Calculated properties

BaHfInSi₂ (space group Cmmm) by GGA-PBE → cell length a 10.94 Å, b-axis lattice constant 11.51 Å, lattice parameter c 3.894 Å, ρ_calc 6.593 g/cm3, average distance from each atom to its closest neighbor 2.778 Å, shortest Si nearest-neighbour distance 2.353 Å